{"compound": "indium gallium zinc oxide (ZnInGaO4)", "space_group": "R3m", "system": "gold replacing zinc, ordered model, charge +1, no free-carrier scattering, 1e20 defects/cm³, 300 K, relaxation-time approximation", "method": "PBEsol (partly with r²SCAN force constants) + T-matrix and Boltzmann transport", "remark": "the same calculation in r2SCAN missed its lab check on dopants that give free carriers; the defect's scattering is probably a little low; the real, disordered material conducts heat much less well", "frequency below which phonons contribute 50% of κ_L [THz]": 1.2, "mean free path below which phonons carry 50% of the heat [nm]": 250}
{"compound": "gaseous GeH3Ph", "system": "name: phenylgermane", "method": "r²SCAN-D4//ωB97X-D3(BJ)", "remark": "not checked against measurements", "IP_vert [eV]": 8.99, "IP_ad [eV]": 8.79}
{"compound": "Hf-doped wurtzite Al0.75Sc0.25N with Hf on 6.25% of cation sites and charge-compensating vacancies on 2.08% of cation sites", "system": "stress-free, one quasi-random Al32Sc12Hf3N48 cell, uniform polarization reversal through the layered hexagonal structure", "method": "DFT (LDA)", "remark": "not checked against measurements", "ferroelectric switching barrier [meV per formula unit]": 50.8, "total energy change on polarization reversal with the dopant configuration frozen [meV per formula unit]": 9.2, "P_sp (half the switching charge along c) [μC/cm2]": 99.4}
{"compound": "EtSH adsorbed on hydroxylated hexagonal La2O3(0001), with 10.0 OH per nm²", "system": "coverage 0.83 per nm², intact", "method": "HSE06-D3//r²SCAN+rVV10", "remark": "not checked against measurements; one of several forms of this termination; the surface is metastable, as it has a lower form; at best metastable, as a reacted form is lower in r2SCAN+rVV10", "binding energy to the surface (negative if bound) [eV]": -0.70}
{"compound": "SiO2(101) (α-cristobalite, 4.9 single silanols/nm²)", "system": "band of the bend of OH bonded to Hf and Si (mixed with the wag of NH2 bonded to Hf and N; 2 modes per cell) at the reacting site after the step O-HfCl3* + N2H4 → O-HfCl2(NHNH2)* + HCl (earlier: HfCl4 binds at O-H and loses Cl as HCl), 1.6 nm² cell", "method": "DFT-PBEsol", "remark": "not checked against measurements; the product may have lower forms; rough, from few k-points", "I_IR per cell (in-plane, x + y) [km/mol]": 170}
{"compound": "amorphous indium gallium zinc oxide with an atomic ratio of In:Ga:Zn = 4:2:3", "system": "In atom (bonded to 6 O; 3.52 Å from the defect) at interstitial H (charge -1; as a hydroxyl; nearest metals Zn at 2.4 Å, Ga at 2.5 Å, Zn at 3.0 Å, In at 3.2 Å and Ga at 3.3 Å)", "method": "DFT-r2SCAN", "remark": "not checked against measurements; a learned potential made the glass; it may ionize in a larger cell; metals trap two of the electrons, and in HSE06 such forms are almost never as stable as charge +1; includes a lasting rearrangement of the glass; without the cell's charged background, about 0.2 eV higher per unit of positive charge; with the core hole its sign may differ", "initial-state indium 1s core-electron binding energy minus its mean value in the film without defects [eV]": -0.39, "initial-state In 1s core-level binding energy shift relative to the same atom in the defect-free structure [eV]": -0.65}
{"compound": "the reaction Ru(acac)2* + H* → Ru(acac)* + Hacac* on Ru(10-11)", "system": "Hacac: acetylacetone (enol), acac: acetylacetonate", "method": "optB88-vdW//rev-vdW-DF2", "remark": "the same calculation in rev-vdW-DF2 missed its lab check; only an estimate, as no saddle converged", "energy barrier measured from the isolated adsorbed reactants [eV]": 1.88}
{"compound": "gas-phase ion-pair dissociation e⁻ + GaOBr → GaO⁺ + Br⁻ + e⁻", "method": "PBE0-D3(BJ)//ωB97X-D3(BJ)", "remark": "not checked against measurements", "thermochemical onset at 0 K [eV]": 9.64}
{"compound": "In/Ta co-substituted Pca2₁ HfO2 (In on 12.5% of cation sites, Ta on 12.5% of cation sites)", "system": "stress-free, one quasi-random Hf24In4Ta4O64 cell, uniform polarization reversal with oxygen crossing the cation planes, through Pbcm", "method": "r²SCAN+rVV10", "average relative displacement of anions and cations on polarization reversal [Å]": 0.695, "average dynamical charge per anion along the switching path [e]": -2.04}
{"compound": "bilayer of WSSe (Se-W-S from the bottom) on WSe2 midway between AbA BaB and AbA CbC stacking", "system": "sites lettered from the bottom, anions in capitals, strained to a common lattice", "method": "DFT (LDA)", "remark": "not checked against measurements", "ΔE_tot w.r.t. AbA BaB stacking [meV per unit cell]": 33.96, "interlayer spacing d (between the facing atomic planes) [Å]": 3.284, "electrostatic potential of the top vacuum region relative to the bottom one [mV]": -683.2}
{"compound": "P21/c Hf0.5Zr0.5O2 with N substituting on 6.25% of anion sites, charge-balanced by O vacancies at 3.12% site concentration", "system": "stress-free, one quasi-random Hf16Zr16O58N4 cell", "method": "r²SCAN+rVV10", "mean q_B(Hf) [e]": 2.70, "mean q_B(Zr) [e]": 2.64, "mean q_B(O) [e]": -1.35, "mean q_B(N) [e]": -1.74}
{"compound": "carbon (C)", "space_group": "Fd-3m", "system": "under a constant hydrostatic pressure of 8 GPa", "method": "RPBE", "lattice parameter a [Å]": 3.566, "measured": "C (diamond, Fd-3m) at ambient pressure: a = 3.567 Å (300 K)"}
{"compound": "(Al, Nb) co-doped monoclinic HfO2 (P21/c) with 6.25% Al and 6.25% Nb on the cation sites", "system": "clamped to the polar phase's (001) plane at +2% biaxial strain, in its own lowest orientation, one quasi-random Hf28Al2Nb2O64 cell", "method": "DFT-r2SCAN", "remark": "not checked against measurements", "minimum pseudocubic lattice parameter [Å]": 5.086, "intermediate pseudo-cubic cell parameter [Å]": 5.091, "long-axis lattice parameter of the pseudocubic cell [Å]": 5.362}
{"compound": "β-silicon nitride", "space_group": "P63/m", "system": "rhodium interstitial, net spin 0 μB at charge -1 and 1 μB at charge -2", "method": "HISS", "remark": "one charge is never the lowest (negative U)", "configuration coordinate displacement ΔQ for the -1/-2 transition [amu^½ Å]": 2.67, "maximum displacement of any atom between the q = -1 and q = -2 geometries [Å]": 0.18}
{"compound": "loss of Cl⁻ from RhFCl on gas-phase electron attachment to leave neutral RhF", "method": "ωB97M-V//ωB97X-D3(BJ)", "remark": "not checked against measurements", "thermochemical onset at 0 K [eV]": -0.17}
{"compound": "SiCl2SiCl3 adspecies on the Si termination of NiSi2(111)", "method": "r²SCAN+rVV10//rev-vdW-DF2", "remark": "the same calculation in rev-vdW-DF2 missed its lab check", "formation energy referenced to gas-phase HCl, SiH4 and H2 [eV]": -5.18}
{"compound": "H loss from cyclo[CCHCHCHCH]* to the surface, giving cyclo[CCCHCHCH]* + H*, on Co/Si-terminated CoSi(100)", "method": "harmonic transition-state theory on optB88-vdW//rev-vdW-DF2", "remark": "the same calculation in rev-vdW-DF2 missed its lab check on barriers", "log10 of the rate constant of the forward reaction in s⁻¹ at 200 °C": 5.3, "log10 of the rate constant of the forward reaction in s⁻¹ at 300 °C": 6.6, "log10 of the rate constant of the forward reaction in s⁻¹ at 400 °C": 7.6, "log10(k_rev/s⁻¹) at 300 °C, per site at unit coverages": 11.4}
{"compound": "wurtzite-type ZnO with beryllium substituted on 25% of the cation sites", "system": "(0001) film at -3% biaxial strain, one quasi-random Zn36Be12O48 cell", "method": "DFT-PBEsol", "remark": "the same calculation in HSE06 missed its lab check", "calculated bandgap (counting any defect levels) [eV]": 1.5}
{"compound": "1T-hafnium disulfide", "space_group": "P-3m1", "system": "yttrium replacing hafnium", "method": "DFT-HSE06", "remark": "not checked against measurements", "maximum stable charge state [e]": 0.00, "lowest stable charge state [e]": -1}
{"compound": "the reaction TiBr4* + SiCl3* → TiBr3* + SiBrCl3* on Si/Ti-terminated C54-TiSi2(131) (axes a < b < c)", "method": "harmonic transition-state theory on optB88-vdW//rev-vdW-DF2", "remark": "the same calculation in rev-vdW-DF2 missed its lab check on barriers; close to its periodic image, so may depend on the cell's size; further bonds break past the saddle", "log10 k_fwd (s⁻¹ per site, unit coverages) at 200 °C": -2.7, "log10 k_fwd (s⁻¹ per site, unit coverages) at 300 °C": 0.3, "log10 k_fwd (s⁻¹ per site, unit coverages) at 400 °C": 2.3, "log10(k_rev/s⁻¹) at 300 °C, per site at unit coverages": 13.1}
{"compound": "GaAs", "space_group": "F-43m", "system": "C on As's site at the Ga core of the Lomer edge dislocation, Burgers vector 1/2⟨110⟩, line along ⟨110⟩, glide plane (001), core structure: 5/7 ring, one defect per 16.0 Å of line", "method": "DFT-r2SCAN", "remark": "this method missed its lab check in Si; the clean dislocation would itself be charged; includes the potential of a charged line, which depends on the cell; the crystal between the cell's cores is strongly sheared", "binding energy to the dislocation in charge state -1 (positive = attractive) [eV]": 0.42}
{"compound": "amorphous indium-gallium oxide (3:1 In:Ga)", "system": "In atom (bonded to 5 O; to 6 O without the defect; 2.55 Å from the defect) at an O vacancy holding one H (charge -1; as H on metal; the missing O was bonded to 3 In and 1 Ga; nearest metals In at 2.0 Å, Ga at 2.1 Å, In at 2.5 Å, In at 3.3 Å and In at 3.6 Å)", "method": "LAK on r²SCAN geometries", "remark": "such values missed their lab check, which had only other elements; a learned potential made the glass; it may ionize in a larger cell; metals trap two of the electrons, and in HSE06 such forms are almost never as stable as charge +1; includes a lasting rearrangement of the glass", "C_Q (e²qQ/h) of ¹¹⁵In [MHz]": 203}
{"compound": "model native CuO_x surface (Cu2O(100), 5.6 bridge-bonded OH per nm²) relative to an amorphous SiO2 surface (4.1 OH per nm²)", "system": "initial uptake of bis(cyclopentadienyl)dihydridomolybdenum with no inhibitor, precursor at 10 Pa", "method": "transition-state theory on HSE06-D3(BJ)//r²SCAN+rVV10 (no better than guessing on published processes)", "remark": "r2SCAN+rVV10 missed its lab check on sticking probabilities; first steps on ideal surfaces, not a film's selectivity; one patch of a glass that a learned potential made; the slab has a lower form; this approach missed its lab check on selectivity; uptake on SiO2 may be too high; uptake on oxidised Cu may be too low", "orders of magnitude in uptake-rate ratio, oxidized Cu over SiO2, at 350 °C": -6.4}
{"compound": "Si(111), with one H on each top Si atom", "system": "etch step (*Si)GeH2F + HCl(g) → *SiH + GeH2ClF(g) (HCl breaking the last Ge-Si back bond), 1.15 nm² cell", "method": "r²SCAN+rVV10", "zero-point energy correction to the barrier relative to the adsorbed reactant [eV]": -0.07, "ZPE correction to E_TS (referenced to the separated reactants) [eV]": -0.02, "zero-point contribution to the adsorption energy of the reactant [eV]": 0.05, "ZPE(separated products) − ZPE(separated reactants) [eV]": 0.05}
{"compound": "spinel CuRh2S4", "system": "r2SCAN structure", "method": "r²SCAN + SOC + Boltzmann transport with a constant relaxation time", "remark": "the same calculation in r2SCAN missed its lab check on Hall coefficients for a constant mean free path; the mean Hall coefficient's sign depends on the scattering that is assumed", "ordinary R_H at 295 K (low-field limit, negative if electron-like) [×10⁻¹⁰ m³/C]": -6.23}
{"compound": "A15 Zr3Hg", "system": "r2SCAN structure", "method": "r²SCAN + SOC", "average Fermi velocity [×10⁵ m/s]": 3.92}
{"compound": "V_O in a-In-Ga-Zn-O (In:Ga:Zn = 4:1:1)", "method": "DFT-HSE06", "remark": "a learned potential made the glass; probably too shallow; leaves out levels buried in the valence band; some of its traps are shallow in r2SCAN, and may ionise in a larger cell", "standard deviation over sites of the occupied Kohn-Sham defect level, charge 0 [eV]": 0.36}
{"compound": "clean Co(0001) surface", "system": "surface Co atom (bonded to 9 Co, and to C of the adsorbate; 0.1 Å above the adsorbate-free surface's top heavy atom; one of 5 alike) beside the adsorbed product of the step Ru(dmbd)(CO)3 → Ru(dmbd)(CO)2* + CO* (dmbd = 2,3-dimethylbutadiene), coverage 1.19 per nm²", "method": "RPBE ΔSCF on r²SCAN+rVV10 geometries", "remark": "its lab check passed, but had no case like this; the product may have lower forms; about the mean of a spin-split line", "XPS chemical shift of Co 2p3/2 from the substrate component [eV]": -0.11}
{"compound": "gas-phase dissociative ionization e⁻ + GeH3(NHtBu) → GeH3⁺ + NHtBu + 2 e⁻", "method": "r²SCAN-D4//ωB97X-D3(BJ)", "remark": "not checked against measurements", "thermochemical onset at 0 K [eV]": 11.18}
{"compound": "amorphous gallium-zinc oxide (5:1 Ga:Zn)", "system": "nearest metal to an H on metal at interstitial H (charge -1)", "method": "DFT-r2SCAN", "remark": "such values missed their lab check; a learned potential made the glass; some sites include a lasting rearrangement of the glass; most sites probably have a lower form", "mean absolute ⁷¹Ga quadrupolar coupling constant C_Q over 7 sites where that atom is Ga [MHz]": 22.5, "⁷¹Ga nuclear quadrupole coupling constant C_Q (smallest absolute value, 7 sites with Ga in that position) [MHz]": 10.2, "⁷¹Ga QCC magnitude (C_Q), max. of 7 sites where the metal is Ga [MHz]": 35.5, "⁷¹Ga NMR C_Q magnitude spread (1σ, 7 sites where that atom is Ga) [MHz]": 9.3, "size of the quadrupole coupling C_Q of ⁷¹Ga (mean over the 3 sites where it's bonded to 3 O and 1 H) [MHz]": 18.3, "size of the quadrupole coupling C_Q of ⁷¹Ga (mean over the 3 sites where it's bonded to 4 O and 1 H) [MHz]": 24.3}
{"compound": "gas-phase reaction TiCl3(O2CH) → TiCl3 + O2CH", "method": "a collision-limit estimate on r²SCAN-D4//PBE0-D3(BJ)", "remark": "not checked against measurements", "log10(k∞,max/s⁻¹) at 200 °C": -22.6, "log10(k∞,max/s⁻¹) at 300 °C": -15.3, "log10(k∞,max/s⁻¹) at 400 °C": -10.2}
{"compound": "additional La atom in F-doped silica glass (SiOF) with 7% F", "system": "charge +1, mean over cells", "method": "DD-PBE0 on r²SCAN geometries", "remark": "not checked against measurements; the glass is a bond-switching model; a lower path may be missing", "activation barrier for moving 10 Å from the ground-state site [eV]": 2.46}